First-principles data

rev-vdW-DF2 on r2SCAN+rVV10 geometries predicts that one Ni adatom on free-standing monolayer 1T-PtSe₂ with one Pt vacancy (remark: not checked against measurements; a trap on the path costs more to leave; from below, a trap on the path costs more to leave) has an E_a for penetration of the sheet from above, from the landing site of 0.88 eV and an out-of-plane diffusion barrier across the sheet from the bottom side, from the landing site of 0.92 eV.